DFT results

GGA-PBEsol run on nickel monosulfide (space group P42/mmc) finished: D(E) averaged from about 0.4 eV below to about 0.4 eV above E_F = 0.598 states/eV per atom
HISS run on CrI3 (space group R-3), sheet, 2 layers finished: magnetic moment per atom = 0.8 μ_B/atom
GGA-PBEsol run on Ti2CO (110) surface (space group I41/amd), d_slab = 6.0 Å finished: work function Φ = 3.4 eV
DFT-LDA run on Ru4RhAl5 (space group P4/mmm), (101) surface, 8.7 Å film finished: D(E) averaged from about 0.2 eV below to about 0.2 eV above E_F = 0.776 states/eV per atom